Compound; Case; Theory; Remark; lg(k_des/s⁻¹), molecular desorption, T = 150 °C; lg(k_des/s⁻¹), molecular desorption, T = 250 °C; lg(k_des/s⁻¹), molecular desorption, T = 350 °C; lg(k_des/s⁻¹), molecular desorption, T = 450 °C
methylated a-SiO2 (SiOCH model) with 2.8 Si-CH3 and 1.4 OH per nm²; "H2 adsorbed on a full inhibitor layer of hexamethyldisilazane (bound by SiMe3(NHSiMe3) + H* → SiC3H9* + SiC3H11N; 0.7 per nm²), 1.45 nm² surface unit cell"; transition-state theory on optB88-vdW//r²SCAN+rVV10; "r2SCAN+rVV10 missed its lab check on layers' densities and losses; one patch of a glass that a learned potential made; the slab may have a lower form"; 12.6; 12.6; 12.7; 12.6